Simulation summary

According to PBEsol, the neutral Mo vacancy (VMo) (12-fold site) in Mo3B2 (No. 127) (cell size N_atoms = 30) has an electronic DOS in a window of about ±0.4 eV centered on the Fermi energy of 0.516 states/eV per atom.
According to PBE+D3(BJ), a two-dimensional structure of ScInSe3 (No. 156) (thickness of 3 layers) (remark: doubtful) has a vacuum work function of 3.56 eV.
At the MACE-MPA-0 (machine-learned potential) level, the Co2Ni2Cu (10-11) surface (No. 166) (6.4 Å slab) shows a surface formation energy of 2.41 J m-2.
At the vdW-DF-cx level, AlInGaPSb2 (No. 20) shows a theoretical bandgap of 0.16 eV.